First-principles data

Hf(OtBu)4 adsorbed on Si0.5Ge0.5(100)-(2×1), with one H on each dimer atom, coverage 0.41 per nm², intact | r2SCAN+rVV10 (remark: one random arrangement of the alloy) | minimum non-bonding separation of adsorbate Hf from surface H 3.57 angstrom | largest Hf-O bond length change upon adsorption 0.038 angstrom | largest C-O bond length change upon adsorption 0.018 angstrom